Calculated properties

When AlPd7Ge2 (I4/mmm, tetragonal) is calculated with DFT (r2SCAN), the electronic density of states near the Fermi level (within about 0.2 eV) is 0.284 states/eV per atom.